{"compound": "beta-Si3N4", "space_group": "P63/m, hexagonal", "system": "point defect Pt(i), charge -1, spin 1/2, about C3h symmetry, nucleus: N with 3 Si at 1.72 to 1.76 Å, 2.93 Å from the atom with the most spin, mean of 6 alike", "method": "r2SCAN on HSE06 geometries", "remark": "this charge is never the stable one; in a test radical the isotropic part was over 25% off the all-electron value", "¹⁴N isotropic hyperfine coupling constant [MHz]": 7.13, "¹⁴N anisotropic hyperfine constant b (A∥ = a + 2b) [MHz]": 1.64}